Simulation summary

Ce1 O6 Ti2(101̄1) slab (P3̄1m, #162), 13.0 Å film by hybrid DFT (HSE06) => calculated band gap 3.47 eV; vs measured: bulk Ce1 O6 Ti2 (C2/m): band gap 2.7 eV
Cl3 Li1 Zn1 (Cmc2₁, #36) by HSE06+D3(BJ) => calculated min. direct gap 5.917 eV
CdZn4O5 (I-4), (100) surface, 7.3 Å film by optPBE-vdW => E_vac − E_VBM 6.13 eV
Ba2 Cl6 Sr1 (P6̄2m, #189), Cl-site Se (12-fold site), 1 in 36 by r2SCAN+D3(BJ)-ATM (remark: doubtful: it includes the strain energy of another functional's geometry) => ΔE_sub 3.61 eV
Mg1 S2 Se1 Zn2 (P3m1, #156), S-site Cl (site 4 of 4), 1 in 16 by hybrid DFT (HSE06) (remark: doubtful) => total magnetic moment per cell 0.000 μ_B, maximum local spin moment 0.000 μ_B
ThSi2-type YSi₂ (I4₁/amd, #141), Y-site Zr, 1 in 10 by hybrid DFT (HSE06) => ΔE_sub 0.88 eV
clinocervantite (SbO₂), (001) face, 9.1 Å film by DFT (PBEsol) => work function Φ 5.41 eV
Ba2 Cu1 Zn1(110) slab (Amm2, #38), 9.8 Å film by MACE-MPA-0 (machine-learned potential) => γ_surf 0.34 J m-2
FePd5 (Cmmm), (010) surface, 17.2 Å film by hybrid DFT (HSE06) => work function Φ 4.76 eV
Ir2 Ta1 Zr1 (P4/mmm, #123) by hybrid DFT (HSE06) => density of states N(E) averaged over approximately EF ± 0.2 eV 0.573 states/eV per atom, average electron speed at the Fermi level 4.646 10⁵ m/s
Nb3 Ni2 (I4/mmm, #139) by DFT (PBEsol) => density of states N(E) averaged over approximately EF ± 0.4 eV 0.975 states/eV per atom
PbCdSnTe3 (Imm2), (100) surface, 8.8 Å film by hybrid DFT (HSE06) => CBM depth below vacuum 4.17 eV